Relaxed structures from a DFT study of cleavage through a sheet of Ru on Mo sites in the (001) plane of MoSi2 (I4/mmm); C11b structure, 2.44 Ru per nm² or 1 per 4 primitive cells of the plane, neutral cell, cut between atomic planes 1.33 Å apart, with Si outermost on both sides

They can include metastable forms, forms that only their symmetry keeps from distorting, and reference structures, such as a clean host or a free molecule. Many lattices were held, and may come from another functional. Learned potentials proposed many of the starting structures, and made any amorphous part.

A slab (11 Mo, 1 Ru and 24 Si atoms), relaxed in r2SCAN with the first 12 atoms held:
36
Lattice="6.4041 0 0 0 6.4041 0 0 0 22.9" pbc="T T F"
Si 1.602 1.601 10.159
Si 4.804 1.601 10.159
Si 1.602 4.803 10.159
Si 4.804 4.803 10.159
Mo 0.001 0 11.446
Mo 3.203 0 11.446
Mo 0.001 3.202 11.446
Mo 3.203 3.202 11.446
Si 1.602 1.601 12.734
Si 4.804 1.601 12.734
Si 1.602 4.803 12.734
Si 4.804 4.803 12.734
Si 3.206 0.002 6.357
Si 6.403 0.002 6.357
Si 3.206 3.199 6.357
Si 6.403 3.199 6.357
Mo 1.602 1.601 7.573
Mo 4.804 1.601 7.578
Mo 1.602 4.803 7.574
Mo 4.804 4.803 7.573
Si 0.002 3.202 8.844
Si 3.203 3.202 8.844
Si 0.002 6.403 8.844
Si 3.203 6.403 8.844
Si 0.035 3.236 14.043
Si 3.169 3.236 14.043
Si 0.035 6.37 14.043
Si 3.169 6.37 14.043
Ru 4.804 1.601 15.206
Mo 1.602 1.601 15.325
Mo 1.602 4.803 15.327
Mo 4.804 4.803 15.325
Si 3.27 0.067 16.568
Si 6.338 0.067 16.568
Si 3.27 3.135 16.568
Si 6.338 3.135 16.568

A periodic cell of the crystal with a sheet of the guest (Mo11RuSi24), relaxed in r2SCAN with its height free:
{"group": "C2/m", "cell": {"a": 9.057, "b": 9.057, "c": 11.912, "beta": 100.96}, "sites": [["Mo", "2c", 0, 0, 0.5], ["Mo", "4f", 0.25, 0.25, 0.5], ["Mo", "4i", 0.1659, 0.5, 0.1673], ["Mo", "4i", 0.1678, 0, 0.1676], ["Mo", "8j", 0.0831, 0.2509, 0.8325], ["Ru", "2d", 0, 0.5, 0.5], ["Si", "4i", 0.056, 0, 0.7243], ["Si", "4i", 0.0562, 0.5, 0.7246], ["Si", "4i", 0.1106, 0, 0.943], ["Si", "4i", 0.111, 0.5, 0.9438], ["Si", "4i", 0.2218, 0, 0.3898], ["Si", "4i", 0.2231, 0.5, 0.3898], ["Si", "8j", 0.0275, 0.2494, 0.6101], ["Si", "8j", 0.1392, 0.2497, 0.0567], ["Si", "8j", 0.1944, 0.25, 0.2777]]}
